| Compound | Space group | Theory | Remark | Formation energy [eV per atom] |
|---|---|---|---|---|
| hafnium zirconium oxide (Hf3ZrO8) | P1 | GGA-PBE | doubtful: it includes the strain energy of another functional's geometry | -3.4 |